Formula  Symmetry  System  Method  Result
Y2VCu3  R-3m, #166  cell parameters taken from Y2VIr3  PBEsol  net spin moment 0.43 Bohr magnetons per atom
RuCo2Ag  P3m1  at 3 GPa  r2SCAN  relative volume change -1.538 %
YZr4O9  P1, #1  at a pressure of 2.5 GPa  r2SCAN+D3(BJ)  electronic density of states near the Fermi level (within about 0.4 eV) 0.295 states/eV per atom
GeSbTe3  R-3, #148  -  HSE06+D3(BJ)  calculated band gap 0.41 eV
Ag2AlBO4  I-4, #82  -  SevenNet-0 (machine-learned potential)  lowest zone-centre optic mode frequency (negative when imaginary) 64.99 cm⁻¹
CoRhO4  P2/m, #10  -  HSE06+D3(BJ)  largest local spin magnetic moment μ_spin 1.063 μB
zinc sulfide (ZnS)  P3m1, #156  (10-10) in-plane biaxial strain of -1%  r2SCAN  lowest zone-centre optic mode frequency (negative when imaginary) 27.58 cm⁻¹
BaMgAsBr  P4/nmm  +1% biaxial strain in the (110) plane  HSE06  lowest zone-centre optic mode frequency (negative when imaginary) 35.61 cm⁻¹